Computed values

crystal  space group  case  theory  remark  result
(101)-oriented α-cristobalite SiO<sub>2</sub> with a single-silanol surface concentration of 4.9 × 10¹⁴ cm⁻²  -  N atom (in C6H19N3OTa; bonded to 2 C and Ta; N-C 1.45 to 1.46 Å, N-Ta 2.00 Å) of the adsorbed product of the step O-Ta(NMe2)4* + H2O → O-Ta(NMe2)3(OH)* + HNMe2 (earlier: Ta(NMe2)5 binds at O-H and loses NMe2 as HNMe2), surface coverage 0.61 nm⁻²  PBEsol ΔSCF on r2SCAN+rVV10 geometries  not checked against measurements; the product may have lower forms  core-level N 1s binding-energy shift (relative to N bonded to 2 C and Ta in gaseous Ta(NMe2)5, the mean over its unlike such atoms) 0.75 eV
beta-silicon nitride  P6<sub>3</sub>/m  B–vacancy complex (B<sub>Si</sub>–V<sub>N</sub>), charge +2, on the N site with 3 Si at 1.73 Å, atom: N with 1 B at 1.47 Å and 2 Si at 1.76 Å, 1.5 Å from the defect  HSE06 ΔSCF on r2SCAN geometries  such values missed their lab check  N 1s binding energy shift with respect to the corresponding site in the pristine bulk 1.11 eV; N 1s core-level binding energy shift relative to the average over N sites in the perfect crystal 1.21 eV